DFT results

[DFT-PBEsol] GeSi₂O₆ in C222: longest distance from Ge to its first shell of neighbours = 1.730 Å
[MACE-MPA-0 (machine-learned potential)] AlIn₂GaS₆ in R3: formation energy = -0.61 eV per atom
[DFT (r2SCAN)] GeS, sheet, on the lattice of SnS (remark: doubtful: it relaxed to a cell whose proportions differ from the given one's by over 8%): electron affinity = 3.52 eV
[DFT (r2SCAN)] InGaAlP3 in P3m1: formation energy = -0.52 eV per atom
[MACE-MPA-0 (machine-learned potential)] MgZnAl4Se8 in F-43m: formation energy = -0.89 eV per atom
[DFT-PBE] SnZn₄S₅ in I4̄m2 (remark: doubtful): hole mass (harmonic mean over directions) = 1.625 m_e
[HSE06@PBE] NbO₂ in I4₁/a, under uniaxial strain of -1.6% in the [001] direction: computed smallest direct gap = 1.435 eV
[LAK] CdMg4S4Te in R3m: computed band gap = 1.31 eV